DFT results

r²SCAN gives the point defect Cd(In) in Mg2La3In (C2/m, No. 12) (on 1 of 4 sublattice sites) a cell length a of 5.584 Å, a b-axis length of 16.81 Å, a c-axis lattice parameter of 3.997 Å, an average distance from the impurity site to the 8 nearest atoms of 3.418 Å and a ΔV_atom/V_atom of -0.274 %.

GGA-PBEsol gives the point defect Re(Zn) in pyrite-type zinc peroxide (on 1 of 8 sublattice sites) a cell length a of 4.919 Å, an average distance from the impurity site to the 6 nearest atoms of 1.879 Å and a ΔV_atom/V_atom of 3.011 %.